Computed values

Q: What does rev-vdW-DF2 give for Al(N(CH$_{3}$)$_{2}$)F$_{2}$ adsorbed on Al/Rh-terminated RhAl(110)?
A: The d$_{max}$(Al-F) within the adsorbate is 1.82 Å.